Simulation summary

HSE06 gives interstitial C near the interface of SiO2 on 4H-SiC(11-20) (0.9 Å into the amorphous SiO2 from interface 1, bonded to 1 C + 2 Si at charge +2, bonded to 1 C + 2 Si at charge -2) (remark: one site in one model; includes a wider rearrangement of the stack; the defect moves or rebonds away from this site; not converged with the cell's size; this method missed its lab check) an E_vert(-1 → -2) − EV in 4H-SiC of 3.35 eV, an E(q = -2, geometry of q = -1) − E(q = -2, relaxed geometry) of 0.46 eV, an E_vert(-2 → -1) − EV in 4H-SiC of 2.35 eV, an E(q = -1, geometry of q = -2) − E(q = -1, relaxed geometry) of 0.54 eV and a configuration-coordinate difference ΔQ between the -1 and -2 charge states of 1.2 amu^½ Å.
rev-vdW-DF2 gives Nb_Mo + H adatom pair in a suspended 2H-MoS2 monolayer (remark: the same atoms are lower as another defect; not checked against measurements) a formation energy when neutral (from bcc Nb, H2 gas and bcc Mo) of -0.09 eV.
r²SCAN on HSE06 geometries predicts that the Si(N)–V(N) complex in beta-N4Si3 (charge -1, spin 1/2, on the N site with 3 Si at a mean 1.74 Å and the N site with 3 Si at a mean 1.74 Å, about C1 symmetry, nucleus: Si with 2 N at 1.77 Å and 2 Si at 2.17 to 2.48 Å, 3.1 Å from the atom with the most spin) (remark: this charge is never the stable one; the isotropic part lacks core polarization) has an A_iso(²⁹Si) of -174 MHz and an anisotropic ²⁹Si hyperfine constant b (A∥ = a + 2b) of -5.06 MHz.
r2SCAN gives a Zn atom (bonded to 4 O; 2.03 Å from the defect) at an O vacancy (charge +2; the missing O was bonded to 1 Ga and 2 Zn; nearest metals Zn at 1.9 Å, Zn at 2.0 Å, Ga at 2.2 Å, Zn at 3.3 Å and Ga at 3.5 Å) in reduced-density amorphous InGaZnO4 (ρ = 5.24 g cm⁻³) (remark: not checked against measurements; a learned potential made the glass; without the cell's charged background, about 0.2 eV higher per unit of positive charge; with the core hole its sign may differ) an initial-state Zn 1s core-level shift (CLS) from the mean Zn binding energy in the defect-free film of 0.09 eV and an initial-state ΔBE(Zn 1s) vs. the same atom without the defect of 0.17 eV.
transition-state theory on HSE06-D3(BJ)//r²SCAN+rVV10 gives the reaction N-H* + Mo(MeCp)(CO)2(NO) → N-Mo(CO)2(NO)* + MeCpH (Mo(MeCp)(CO)2(NO) = dicarbonyl(methylcyclopentadienyl)(nitrosyl)molybdenum) on AlN(0001), with NH2 on three in four of the top Al atoms and NH3 on the rest (1.00 nm² cell, gas at 10 Pa) (remark: r2SCAN+rVV10 missed its lab check on sticking probabilities; a higher saddle may lie on the way; the polar slab has an unscreened field; with estimated vibrations) a log10 of the site-normalized net reaction rate in s⁻¹ at 150 °C, with competing channels neglected of -27.8, a log10 of the site-normalized net reaction rate in s⁻¹ at 250 °C, with competing channels neglected of -22.7, a log10 of the site-normalized net reaction rate in s⁻¹ at 350 °C, with competing channels neglected of -19.2 and a log10 of the site-normalized net reaction rate in s⁻¹ at 450 °C, with competing channels neglected of -16.6.
transition-state theory on r²SCAN+rVV10 gives MoO2Cl2 adsorbed on a full inhibitor layer of benzotriazole (bound by benzotriazole → C6H5N3*; 2.0 per nm²) on bare Mo(110) (1.54 nm² cell, gas at 10 Pa) (remark: not checked against measurements; with estimated vibrations) a base-10 logarithm of the equilibrium fractional coverage of the intact adsorbate at 400 °C, without reactions of 0.0.
r²SCAN+rVV10 predicts that layered hexagonal GaN doped with 16.7 cat% Y, held flat (film constrained in plane to the (0001) net of the wurtzite phase, equibiaxial strain +3%, alloy modeled by one Ga40Y8N48 SQS) has a V per cation of 23.91 Å3, a lattice constant ratio (c/a) of 1.426 and a mean of the two in-plane normal stresses (positive in tension) of -3.7 GPa.
r²SCAN+rVV10//rev-vdW-DF2 predicts that the surface reaction CH3CHCHCH2_ads → CH2CHCHCH2_ads + H_ads on single-crystal Ir(211) (remark: the same calculation in rev-vdW-DF2 missed its lab check) has a barrier height from the adsorbed reactant to the transition state of 0.36 eV.
ωB97X-D3(BJ) gives gaseous AuI⁻ (doublet, anion of: gold monoiodide) an Au Hirshfeld charge of -0.43 e, an I Hirshfeld charge of -0.57 e, an unpaired spin population on gold from Hirshfeld analysis of 0.81 and an unpaired spin population on iodine from Hirshfeld analysis of 0.20.
RPBE on rescaled r²SCAN geometries predicts that a free-standing 0.41 nm thick (100) film of Au [Fm-3m] (2 atomic layers, 300 K, current along [001]) (remark: not checked against measurements) has a ballistic-limit G/W of 5.35 G₀/nm, a G_ballistic/A of 0.987 ×10¹⁵ S/m², a ballistic conductance per unit area relative to bulk of 1.18 and a σ/σ_bulk (same constant τ) of 1.12.
r²SCAN+rVV10 predicts that Cl on S's site near the interface of amorphous HfO2 on monolayer MoS2 (1.3 Å into the monolayer MoS2 from interface 1) (remark: one site in one model; shallow levels aren't counted; includes a wider rearrangement of the stack; a broken-symmetry spin state; its depth differs with its charge) has a stable charge state with the Fermi level at the VBM of monolayer MoS2 of 1 e and an energetically favored charge state for a Fermi energy at the bottom of the conduction band of single-layer MoS2 of -2 e.
binary-encounter-Bethe (BEB) theory on Hartree-Fock orbitals with an ωB97M-V threshold predicts that gaseous WF(NH2) (name: amidofluorotungsten) (remark: not checked against measurements; Hartree-Fock's electronic state may differ from DFT's; a ground state's spin is unsure) has a maximum total EI cross section of 8.37 Å² and an energy of the electron-impact ionisation cross-section maximum of 78 eV.
HSE06 gives the point defect O(i) in wurtzite OZn (charge +1, spin 1/2, about C1 symmetry, nucleus: O with 4 Zn at 1.92 to 1.99 Å, 2.82 Å from the atom with the most spin, mean of 2 alike) a p contribution to the site's PAW-sphere spin magnetisation of 0.021 electrons.
DD-PBE0 on HSE06 geometries gives the point defect Cu(Ti) in antiferrodistortive O3SrTi (spin-1/2 center with charge -2 and roughly C1 symmetry) (remark: some of the distortion may be the host's own) a total copper spin population of 0.75 electrons, a total oxygen spin population of 0.22 electrons, a total strontium spin population of 0.00 electrons and a total titanium spin population of 0.04 electrons.
HSE06-D3(BJ)//r²SCAN+rVV10 gives the etch step (*Ge)2(*GeCl)GeCl + Br2(g) → (*Ge)2GeBrCl + *GeBrCl (Br2 breaking the Ge-Ge dimer bond) on Ge(100)-(2×1), with one Cl on each dimer atom (1.28 nm² cell) (remark: r2SCAN+rVV10 missed its lab check on barriers; a lower path may exist) an intrinsic activation barrier (referenced to the adsorbed reactants) of 0.47 eV, a transition-state energy minus the sum of the isolated reactant energies of 0.21 eV, an energy barrier for the reverse reaction of 1.18 eV and an effective barrier (largest energy rise from an earlier to a later state along the pathway) of 0.47 eV.
ωB97X-D3(BJ) predicts that gaseous SeO2Cl2⁺ (doublet, cation of: dichlorodioxoselenium) has a bond angle ∠(O–Se–O) of 108 deg.